Within DFT-r2SCAN, C on O's site near the interface of amorphous SiO2 on amorphous InGaZnO4 (1.2 Å into the amorphous SiO2 from interface 1) (remark: one site in one model; a metastable level in HSE06; the same calculation in HSE06 missed its lab check) is found to have a thermodynamic transition level ε(+1/0) relative to the valence band maximum of amorphous InGaZnO4 of 1.02 eV.